Calculated properties

Ta in hcp Ru at the symmetric tilt grain boundary with boundary plane (10-13) and rotation axis [1-210], on a Ru site at a distance of 3.6 Å from the grain boundary plane, 1 solute atom per 0.67 nm² of boundary by r2SCAN (remark: this method missed its lab check) => ΔE_seg (bulk Ru substitutional reference, negative = exothermic segregation) -0.02 eV